Simulation summary

[DFT-PBEsol] Cd4SnSe2Te3 (R3m) (remark: without LO-TO splitting): top zone-centre optical mode = 156 cm-1
[optB88-vdW] Rb2AuAgS2 (rubidium gold silver sulfide) (C2/m): direction-averaged hole mass m_h (harmonic mean) = 1.393 m₀
[DFT (r2SCAN)] MnNi2CuN (manganese nickel copper nitride) (P4/mmm) (remark: not the ground state): heat of formation = -0.17 eV atom⁻¹
[SOGGA] W-Ag-Ni compound WAg2Ni (Pmmm): minimum optical phonon frequency ω_min at the Γ point (imaginary modes negative) = 22.59 cm-1
[r2SCANh] SnHf2SSe5 (Cm), +1% uniaxial strain along [010]: calculated bandgap energy = 0.77 eV
[DFT-PBEsol] HfSiC2 (P63mc): compression modulus = 174 GPa
[r2SCAN+SOC] Ba3BN3 (P4/mmm) (remark: doubtful): direction-averaged hole mass m_h (harmonic mean) = 0.559 m₀
[DFT-PBEsol] Ba2Sr2AsSbBr2 (P2/m) (remark: without LO-TO splitting): top zone-centre optical mode = 143 cm-1